First-principles data

Within HSE12, tetragonal Ca<sub>2</sub>CdNSb in P4/mmm is found to have a single-crystal elastic constant C33 of 134.3 GPa, a single-crystal elastic constant C44 of 56.19 GPa, a VRH Poisson's ratio of 0.206, a longitudinal wave speed c<sub>L</sub> in a polycrystal of 5.155 km/s, a v<sub>t</sub> (polycrystal) of 3.136 km/s and a Θ<sub>D</sub> (elastic) of 371.2 K.
Zr3AuZn2 in P4mm was studied in GGA-PBEsol, where its single-crystal elastic constant C33 equals 141.7 GPa, its single-crystal elastic constant C44 equals 66.04 GPa, its intraband plasma frequency ω<sub>p</sub> (isotropic average) equals 2.877 eV, its ab-plane unscreened plasma frequency equals 3.330 eV, its free-carrier plasma energy in the c direction equals 1.630 eV and its ρ<sub>0λ</sub> averaged over transport directions equals 23.72 10⁻¹⁶ Ω m².